Calculated properties

r2SCAN meta-GGA gives the Pt-Ag-In compound Pt<sub>2</sub>AgIn<sub>2</sub> [#127] a CIE L* of 83, an a* value of 1, a CIE b* of 5 and a CIE 1976 a,b chroma of 5.
r2SCAN+rVV10 predicts that the lanthanum iridium platinum selenide La<sub>4</sub>IrPtSe<sub>2</sub> [#10] has a Pt 5d electron count per atom (filled states) of 8.9, a mean energy of the filled platinum 5d states measured from the Fermi level of -3.69 eV, a Se 4p electron count per atom (filled states) of 4.6 and a mean energy of the filled selenium 4p states measured from the Fermi level of -3.61 eV.
r2SCAN meta-GGA predicts that CrLa<sub>4</sub>OS<sub>6</sub> [#8] has an average Bader volume of La of 20.2 Å³, an average Bader volume of Cr of 11.8 Å³, an average Bader volume of O of 13.3 Å³ and an average Bader volume of S of 26.9 Å³.
r2SCAN meta-GGA predicts that the palladium tin antimonide Pd<sub>3</sub>Sn<sub>2</sub>Sb [#63] has a Pd 4d contribution to N(E<sub>F</sub>) in states per eV per Pd atom of 0.33, a Sn 5s contribution to N(E<sub>F</sub>) in states per eV per Sn atom of 0.090, a Sn 5p contribution to N(E<sub>F</sub>) in states per eV per Sn atom of 0.47, a Sb 5s contribution to N(E<sub>F</sub>) in states per eV per Sb atom of 0.059 and a Sb 5p contribution to N(E<sub>F</sub>) in states per eV per Sb atom of 0.47.
r2SCAN+U predicts that CaFeF4 [C2/c] has a distance to the convex hull of 24 meV/atom and a density ρ of 3.71 g/cc.
r2SCAN meta-GGA predicts that RhH [Fm-3m] has an average Bader charge of Rh of 0.12 e and an average Bader charge of H of -0.12 e.
r2SCAN meta-GGA predicts that Ag5Ga2Al2 [C2/m] has a reflectance at 450 nm of 76 %, a reflectance at 550 nm of 76 %, a reflectance at 633 nm of 75 % and a reflectance at 650 nm of 75 %.
r2SCAN+rVV10 gives PtSeS [C2/m] a single-crystal elastic constant C11 of 34.8 GPa, a single-crystal elastic constant C12 of 15.6 GPa, a single-crystal elastic constant C13 of 20.1 GPa, a single-crystal elastic constant C22 of 159 GPa, a single-crystal elastic constant C23 of 51.0 GPa and a single-crystal elastic constant C33 of 154 GPa.
r2SCAN meta-GGA predicts that the Ta-Nb-Ru compound TaNb<sub>3</sub>Ru<sub>6</sub> [#11] has a minimum tantalum–ruthenium bond distance d<sub>min</sub> of 2.51 angstrom and a minimum niobium–ruthenium bond distance d<sub>min</sub> of 2.58 angstrom.
r2SCAN+rVV10 gives C<sub>8</sub>H<sub>10</sub>N<sub>2</sub>O<sub>7</sub>S [#2] an electron DOS mass m<sub>de</sub> of 14 m_e, an effective density of states in the conduction band at 300 K of 1.3e+21 per cm³, a ΔE to next CB of 0.02 eV, a hole mass of 7.8 m_e, a m*<sub>DOS</sub>,h of 9.9 m_e and a 300 K effective density of valence-band states N<sub>V</sub> of 7.8e+20 per cm³.
r2SCAN+rVV10 gives C<sub>16</sub>H<sub>14</sub> [#15] an average Bader charge of C of -0.03 e and an average Bader charge of H of 0.03 e.
r2SCAN meta-GGA predicts that IrAsP [P21/c] has an average volume per atom of 16.4 Å^3/atom.